Calculated properties

According to r²SCAN, cubic Ti6ZnBi (space group Pm-3, No. 200) has a 3d-projected local density of states at the Fermi level per eV per titanium atom of 1.53, a 3d-projected local density of states at the Fermi level per eV per zinc atom of 0.038, a 6s-projected local density of states at the Fermi level per eV per bismuth atom of 0.015 and a 6p-projected local density of states at the Fermi level per eV per bismuth atom of 0.16.

According to r²SCAN, cubic ZrPdAuGa (space group F-43m, No. 216) has a 4d-projected local density of states at the Fermi level per eV per zirconium atom of 0.74, a 4d-projected local density of states at the Fermi level per eV per palladium atom of 0.21, a 5d-projected local density of states at the Fermi level per eV per gold atom of 0.12, a 4s-projected local density of states at the Fermi level per eV per gallium atom of 0.026 and a 4p-projected local density of states at the Fermi level per eV per gallium atom of 0.31.

At the r²SCAN level, Sr2Ni5Cu5 (space group Pmmm) shows a 4d-projected local density of states at the Fermi level per eV per strontium atom of 0.12, a 3d-projected local density of states at the Fermi level per eV per nickel atom of 0.75 and a 3d-projected local density of states at the Fermi level per eV per copper atom of 0.098.

At the r2SCAN+rVV10 level, tetragonal YBiTe (space group I4/mmm, No. 139) shows a 4d-projected local density of states at the Fermi level per eV per yttrium atom of 0.056, a 6s-projected local density of states at the Fermi level per eV per bismuth atom of 0.019, a 6p-projected local density of states at the Fermi level per eV per bismuth atom of 0.20, a 5s-projected local density of states at the Fermi level per eV per tellurium atom of 0.00 and a 5p-projected local density of states at the Fermi level per eV per tellurium atom of 0.055.

At the r2SCAN+rVV10 level, Sb4As3 (space group R-3m) shows a 5s-projected local density of states at the Fermi level per eV per antimony atom of 0.018, a 5p-projected local density of states at the Fermi level per eV per antimony atom of 0.10, a 4s-projected local density of states at the Fermi level per eV per arsenic atom of 0.024 and a 4p-projected local density of states at the Fermi level per eV per arsenic atom of 0.064.

At the r²SCAN level, orthorhombic TaV6Al (space group Amm2, No. 38) shows a 5d-projected local density of states at the Fermi level per eV per tantalum atom of 0.72, a 3d-projected local density of states at the Fermi level per eV per vanadium atom of 1.09 and a 3p-projected local density of states at the Fermi level per eV per aluminum atom of 0.28.

According to r²SCAN, orthorhombic CoNi5Ga2 (space group Pbam, No. 55) has a 3d-projected local density of states at the Fermi level per eV per cobalt atom of 0.70, a 3d-projected local density of states at the Fermi level per eV per nickel atom of 0.59, a 4s-projected local density of states at the Fermi level per eV per gallium atom of 0.11 and a 4p-projected local density of states at the Fermi level per eV per gallium atom of 0.15.

At the r²SCAN level, orthorhombic VPt (space group Pmma, No. 51) shows a 3d-projected local density of states at the Fermi level per eV per vanadium atom of 0.96 and a 5d-projected local density of states at the Fermi level per eV per platinum atom of 0.20.